PET-OMat-S (machine-learned potential) run on trigonal GaB5N5As [P3m1] (remark: doubtful: it includes the strain energy of another functional's geometry) finished: energy of formation = -0.3 eV per atom